LAK on r2SCAN geometries run on reduced-density amorphous InGaZnO4 (ρ = 5.53 g cm⁻³), In atom (neighbours O at 2.08, 2.11, 2.12, 2.12 and 2.15 Å; nearest metal Zn at 3.05 Å; 4.89 Å from the defect) at an O vacancy holding one H (charge 0; as H on metal; the missing O was bonded to 1 In, 1 Ga and 1 Zn; nearest metals Ga at 1.7 Å, Zn at 2.2 Å, In at 2.6 Å, Zn at 3.1 Å and Zn at 3.5 Å) (remark: a learned potential made the glass; this form is never the stable one in HSE06) finished: net s spin on the atom (in its PAW sphere) = 0.001 electrons, net p spin on the atom (in its PAW sphere) = -0.002 electrons, net d spin on the atom (in its PAW sphere) = 0.001 electrons
DFT-r2SCAN run on amorphous In-Ga oxide (In:Ga = 1:5), H atom (neighbours Ga at 1.58 Å (which has 3 O), In at 2.16 Å (4 O); nearest O at 2.46 and 2.58 Å) at an O vacancy with one H 3.0 Å away (charge 0; as H on metal; the missing O was bonded to 3 Ga; the metals nearest to the vacant site are Ga at 1.6 Å, Ga at 1.8 Å, Ga at 2.2 Å, Ga at 3.5 Å and Ga at 3.5 Å) (remark: a learned potential made the glass; this form is never the stable one in HSE06) finished: net s spin on the atom (in its PAW sphere) = 0.002 electrons